With DFT (LDA), we obtain for SnGeSSe (Pmc21, #26) a formation energy of -0.4 eV/atom.